[transition-state theory on HSE06-D3(BJ)//r²SCAN+rVV10] amorphous Ta2O5 with 4.7 OH per nm², reaction [C2H3O2]* + MoCl5 → Cl* + [C2H3O2]MoCl4* at a full inhibitor layer of acetic acid (bound by AcOH + OH* → C2H3O2* + H2O; 3.9 per nm²), 1.27 nm² cell, gas at 10 Pa (remark: not checked against measurements; from a constrained structure, not a true saddle; in the adsorbed product the ligand only bridges to the surface; one patch of a glass that a learned potential made; other bonds change too; the slab has a lower form; with estimated vibrations): log10(k_−1/s⁻¹) for the reverse step at 400 °C = 8.1
[r²SCAN+rVV10] oxygen vacancy near the a-SiO2/a-InGaZnO4 interface, 5.9 Å into the amorphous SiO2 from interface 2, total charge 0, reaction: Si-Si + H2O → Si-OH + H-Si (remark: one path at one site in one model; not checked against measurements): Ea,fwd = 1.86 eV, reverse reaction barrier = 1.86 eV, reaction energy, ΔE = 0.00 eV
[RPBE on rescaled rev-vdW-DF2 geometries] Mo(110) slab with a single Ag-for-Mo substitution at 2.1 Å depth (remark: the same calculation in rev-vdW-DF2 missed its lab check on pure metals): Ag_Mo defect formation energy with chemical potentials from solid Ag and solid Mo = 2.04 eV, ΔE_seg (this site minus the equivalent site at 4.4 Å depth) = 0.10 eV
[DD-RSH-CAM] AlAs, Ti_Al (remark: less sure for a partly filled d or f shell; this method missed its lab check): (0/+1) thermodynamic transition level above the valence band edge = 0.49 eV, (0/+1) thermodynamic transition level below the conduction band edge = 1.75 eV, (-1/0) thermodynamic transition level above the valence band edge = 1.70 eV, (-1/0) thermodynamic transition level below the conduction band edge = 0.53 eV